## CuIrS2(100) surface (P2/m), 17.7 Å film
vdW-DF2 results
electron affinity: 3.53 eV

## TaIrCo6 (P4/mmm), neutral Co vacancy (next to 8 Co and 4 Ir), 32-atom cell
PBEsol results
density of states within about 0.4 eV of the Fermi level: 1.410 states/eV per atom
spin polarisation near the Fermi level: -0.81 %
net spin moment of the cell: 13.58 μB
largest spin moment on one atom: 0.800 μB

## K2CdGeSe4(001) surface (I-42m), 10.2 Å film
r2SCAN results
electron affinity: 5.29 eV

## IrPtSi (F-43m), neutral Si interstitial, 48-atom cell, from the pure elements
PET-OMat-S (machine-learned potential) results
formation energy: -0.06 eV

## BaSrBi2NiTe2O12 (R3)
SevenNet-l3i5 (machine-learned potential) results
volume: 13.7 Å³/atom

## chalcopyrite copper aluminum disulfide, Bi at the Al position, 1 in 10
HSE06 results
calculated widest gap near the Fermi level: 2.520 eV
calculated gap between filled and empty levels: 2.520 eV
observed: undoped CuAlS2 (chalcopyrite, I-42d): band gap 3.49 eV (300 K, direct, electroreflectance)

## Co3Ni2AgAl15 (Cm)
PBEsol results
density of states within about 0.4 eV of the Fermi level: 0.467 states/eV per atom
spin polarisation near the Fermi level: -9.98 %
largest spin moment on one atom: 0.518 μB
energy of mixing from CoNiAl5 and CoAgAl5 in the R3m structure: 11.13 meV/atom

## Pt4CuSe8 (R-3m), neutral Cu on the Se site (3-fold site), 26-atom cell
BEEF-vdW results
density of states within about 0.4 eV of the Fermi level: 0.370 states/eV per atom

## Pb3CdTe4 (R-3m)
PBEsol results
volume: 31.7 Å³/atom

## YNiAu (P21/c), In at the Au position, 1 in 8
r²SCAN+SOC results
density of states within about 0.4 eV of the Fermi level: 0.652 states/eV per atom

## Ba4Ca5Se3Te6 (C2)
HSE06 results
mean distance from Ca to its 6 nearest neighbours: 3.207 Å
mean distance from Ba to its 6 nearest neighbours: 3.375 Å

## lead hexafluorozirconate, slab model of the (110) surface, about 9 Å thick, with H for the outermost F
HSE06 results
calculated smallest direct gap: 4.187 eV

## LiLuSTe (P3m1)
PET-OMAD-S+D3(BJ) (machine-learned potential) results
formation energy: -1.43 eV/atom

## Y5Bi4S (I4/m)
PBEsol results
remark: without LO-TO splitting
highest zone-center phonon: 217 cm-1

## SrPb3Cu2O6 (C2)
HSE12 results
remark: doubtful: the cells may be in different spin or electronic states, so their differences needn't come from the stated change
calculated band gap: 2.25 eV

## Sr2Pt2Pd2P3 (I-4m2), (100) surface, 6.3 Å film
r²SCAN+D3(BJ)-ATM results
work function: 3.97 eV

## Nb2AlC MAX phase, Ge at the Nb position, 1 in 16
r²SCAN+D3(BJ)+SOC results
density of states within about 0.4 eV of the Fermi level: 0.365 states/eV per atom

## PtAu5Ag4(101) surface (P4/mmm), 11.3 Å film
LDA results
remark: doubtful: it includes the strain energy of another functional's geometry
surface energy: 1.75 J/m2

## Ga3Al2PAs4 (Cm)
HISS+SOC results
calculated smallest direct gap: 2.342 eV

## Cd2ZnSeTe2(100) surface (Cmc21), 6.6 Å film
PET-OMAD-S (machine-learned potential) results
surface energy: 0.28 J/m2

## Ti4AlGeC2 (P-6m2)
r2SCAN results
lattice constant a: 3.074 Å
lattice constant c: 13.29 Å

## La2Ru3RhSi2P2 (C2)
MACE-MPA-0 (machine-learned potential) results
volume: 17.3 Å³/atom

## Sc3Rh2Ag (P4/mmm), neutral vacancy on the Ag sublattice, 24-atom cell
BLYP results
density of states within about 0.4 eV of the Fermi level: 0.738 states/eV per atom

## RuRhCoAl (P3m1), (11-20) surface, 6.8 Å film
r²SCAN+rVV10 results
calculated band gap: 0.00 eV